DFT results

Compound & Symmetry & Case & Functional & Remark & Result \\
\hline
Ta2AlC & P63/mmc & F trapped at a vacancy of Ta, F next to 3 Al and 1 Ta & DFT (r2SCAN) & rough, from a coarse k-mesh & Ω_rel 1.8 Å^3 \\
rhombohedral perovskite LaAlO3 & - & defect pair of a vacancy on the lanthanum sublattice and aluminum-site silicon (V(La)–Si(Al)), lowest-energy configuration for each charge state & hybrid DFT (HSE06) & rough, as the host's stress is far from linear; not checked against measurements & trace of the relaxation volume tensor for q = -2, E_F at the VBM -6.7 Å^3; relaxation volume (charge state -2, electron reservoir at the CBM) -3.8 Å^3; strain derivative of the defect formation energy, dE_f/dε, for biaxial tension in the (001) plane, q = -2, E_F at the VBM 203 meV/%; dE_f/dε (uniaxial stress ∥ [100], tensile ε > 0, q = -2, E_F = E_VBM) 45 meV/% \\
alpha-Al2O3 & R-3c & interstitial Pd, in the lowest form on its migration path & DFT (r2SCAN) & not checked against measurements & trace of the relaxation volume tensor for q = +2, E_F at the VBM 18.2 Å^3; relaxation volume (charge state +2, electron reservoir at the CBM) 34.1 Å^3 \\
ZrSi2 & Cmcm & P trapped at a vacancy of Si, the lowest of the inequivalent Si sites, P next to 2 Si and 6 Zr & DFT (r2SCAN) & rough, from a coarse k-mesh & Ω_rel -1.3 Å^3 \\
diamond-cubic Ge & Fd-3m, #227 & substitutional technetium atom (Tc(Ge)), lowest-energy configuration for each charge state & DD-r2SCAN & - & Ω_rel at q = 0 0.0 Å^3; (dE_f/dε_∥)_min over orientations, (001) biaxial strain, tension positive, q = 0 -5 meV/%; maximum dE_f/dε over defect orientations for biaxial tensile strain in the (001) plane, charge state 0 11 meV/%; dE_f/dε for uniaxial stress ∥ [110] (ε > 0 in tension, q = 0, min. over orientations) -3 meV/%; dE_f/dε for uniaxial stress ∥ [110] (ε > 0 in tension, q = 0, max. over orientations) 5 meV/% \\
alpha-quartz SiO2 & P3221 & C on O's site next to Ga on Si's site, in its lowest form at each charge & DD-r2SCAN & not checked against measurements & trace of the relaxation volume tensor for q = -1, E_F at the VBM 22.3 Å^3; relaxation volume (charge state -1, electron reservoir at the CBM) 1.6 Å^3 \\
cubic Sc2O3 & Ia-3, #206 & defect pair of a vacancy on the oxygen sublattice and oxygen-site nitrogen (V(O)–N(O)), lowest-energy configuration for each charge state & DD-r2SCAN & not checked against measurements & trace of the relaxation volume tensor for q = +1, E_F at the VBM 3.6 Å^3; relaxation volume (charge state +1, electron reservoir at the CBM) 5.0 Å^3; lowest (most negative or least positive) strain derivative of the formation energy among defect orientations, (001) biaxial tension, charge state +1, Fermi level at the valence band maximum -67 meV/%; maximum dE_f/dε over defect orientations for biaxial tensile strain in the (001) plane, q = +1, E_F at the VBM -13 meV/%; strain sensitivity of the defect formation energy under [110] uniaxial tensile stress, signed minimum over orientations (q = +1, Fermi level at VBM) -46 meV/%; strain coefficient of the formation energy (tension positive) for uniaxial loading along [110] with free lateral relaxation, most positive over orientations, charge +1, Fermi level at E_V 36 meV/% \\
CuAu-I ordered In0.5Ga0.5As & - & defect pair of a vacancy on the gallium sublattice and indium-site tin (V(Ga)–Sn(In)), ordered alloy, lowest-energy configuration for each charge state & DFT (r2SCAN) & not checked against measurements & trace of the relaxation volume tensor for q = -2, E_F at the VBM -14.3 Å^3; relaxation volume (charge state -2, electron reservoir at the CBM) -45.1 Å^3; strain derivative of the defect formation energy, dE_f/dε, for biaxial tension in the (001) plane, q = -2, E_F at the VBM 90 meV/%; formation energy change per unit tensile strain under uniaxial stress along [100] (tetragonal axes), lowest value over orientations, q = -2, E_F at the valence band maximum 43 meV/%; formation energy change per unit tensile strain under uniaxial stress along [100] (tetragonal axes), highest value over orientations, q = -2, E_F at the valence band maximum 46 meV/% \\
cubic diamond (C) & - & defect pair of a substitutional sulfur atom and a substitutional nitrogen atom (S(C)–N(C)), lowest-energy configuration for each charge state & hybrid DFT (HSE06) & - & trace of the relaxation volume tensor for q = +2, E_F at the VBM 8.6 Å^3; relaxation volume (charge state +2, electron reservoir at the CBM) 10.3 Å^3; strain derivative of the defect formation energy, dE_f/dε, for biaxial tension in the (001) plane, q = +2, E_F at the VBM -445 meV/%; strain sensitivity of the defect formation energy under [110] uniaxial tensile stress, signed minimum over orientations (q = +2, Fermi level at VBM) -282 meV/%; strain coefficient of the formation energy (tension positive) for uniaxial loading along [110] with free lateral relaxation, most positive over orientations, charge +2, Fermi level at E_V -160 meV/% \\
baddeleyite-type HfO2 & - & defect pair of hafnium-site yttrium and hafnium-site titanium (Y(Hf)–Ti(Hf)), lowest-energy configuration for each charge state & hybrid DFT (HSE06) & the pair may not be bound; not checked against measurements & trace of the relaxation volume tensor for q = -3, E_F at the VBM 11.6 Å^3; relaxation volume (charge state -3, electron reservoir at the CBM) 11.4 Å^3 \\
rutile SnO2 & P42/mnm & Ga on Sn's site next to In on Sn's site, in its lowest form at each charge & DFT (r2SCAN) & not checked against measurements & trace of the relaxation volume tensor for q = -1, E_F at the VBM 0.3 Å^3; relaxation volume (charge state -1, electron reservoir at the CBM) -8.2 Å^3 \\
wurtzite AlN & P63mc, #186 & defect pair of nitrogen-site sulfur and aluminum-site germanium (S(N)–Ge(Al)), lowest-energy configuration for each charge state & DFT (r2SCAN) & the pair may not be bound; not checked against measurements & trace of the relaxation volume tensor for q = +2, E_F at the VBM 13.6 Å^3; relaxation volume (charge state +2, electron reservoir at the CBM) 27.1 Å^3; strain derivative of the defect formation energy, dE_f/dε, for biaxial tension in the (001) plane, q = +2, E_F at the VBM -70 meV/%; strain sensitivity of the defect formation energy under [100] uniaxial tensile stress, signed minimum over orientations (q = +2, Fermi level at VBM) -26 meV/%; strain coefficient of the formation energy (tension positive) for uniaxial loading along [100] with free lateral relaxation, most positive over orientations, charge +2, Fermi level at E_V -23 meV/% \\
ZB InP & - & defect pair of hydrogen at an interstitial site and phosphorus-site selenium (H(i)–Se(P)), lowest-energy configuration for each charge state & DFT (r2SCAN) & the pair may not be bound & trace of the relaxation volume tensor for q = +2, E_F at the VBM 24.1 Å^3; relaxation volume (charge state +2, electron reservoir at the CBM) 51.5 Å^3; lowest (most negative or least positive) strain derivative of the formation energy among defect orientations, (001) biaxial tension, charge state +2, Fermi level at the valence band maximum -97 meV/%; maximum dE_f/dε over defect orientations for biaxial tensile strain in the (001) plane, q = +2, E_F at the VBM -86 meV/%; strain sensitivity of the defect formation energy under [110] uniaxial tensile stress, signed minimum over orientations (q = +2, Fermi level at VBM) -59 meV/%; strain coefficient of the formation energy (tension positive) for uniaxial loading along [110] with free lateral relaxation, most positive over orientations, charge +2, Fermi level at E_V -37 meV/% \\
ordered Hf0.5Zr0.5O2 & Pc, #7 & defect pair of zirconium-site lanthanum and oxygen-site fluorine (La(Zr)–F(O)), ordered alloy, lowest-energy configuration for each charge state & hybrid DFT (HSE06) & not checked against measurements & Ω_rel at q = 0 13.5 Å^3; rate of change of formation energy with (001) in-plane biaxial tensile strain at charge 0 -246 meV/%; dE_f/dε (uniaxial stress ∥ [100], tensile ε > 0, q = 0) -74 meV/% \\
HfSiO4 & I41/amd & Ti on Hf's site next to a vacancy of O, in its lowest form at each charge & DD-r2SCAN & not checked against measurements & Ω_rel at q = 0 -9.8 Å^3; rate of change of formation energy with (001) in-plane biaxial tensile strain at charge 0 189 meV/%; dE_f/dε for uniaxial stress ∥ [100] (ε > 0 in tension, q = 0, min. over orientations) 78 meV/%; dE_f/dε for uniaxial stress ∥ [100] (ε > 0 in tension, q = 0, max. over orientations) 101 meV/% \\
4H-SiC & - & defect pair of silicon-site vanadium and a silicon-on-carbon antisite defect, lowest-energy configuration for each charge state & DD-r2SCAN & not checked against measurements & Ω_rel at q = 0 16.8 Å^3; rate of change of formation energy with (001) in-plane biaxial tensile strain at charge 0 -574 meV/%; dE_f/dε for uniaxial stress ∥ [100] (ε > 0 in tension, q = 0, min. over orientations) -230 meV/%; dE_f/dε for uniaxial stress ∥ [100] (ε > 0 in tension, q = 0, max. over orientations) -227 meV/% \\